Simulation summary

crystal, symmetry, functional, bulk modulus B_0 [GPa]
HInSnSr, "P3m1, No. 156", PBEsol, 40
CrLi2NaO4, "I-42m, No. 121", PBEsol, 55
PdCoIn4, P4/mmm, r2SCAN, 94
GaIr6Mo, "P4/mmm, No. 123", PBEsol, 334
Ag3C6KRb2, "C2/m, No. 12", PBEsol, 31
Bi2TiZr6, "P-62m, No. 189", PET-OMAD-S (machine-learned potential), 93
AsGeMgSb, "I2_12_12_1, No. 24", PBEsol, 49
IrPdSi2, "Pmc2_1, No. 26", MACE-MPA-0 (machine-learned potential), 170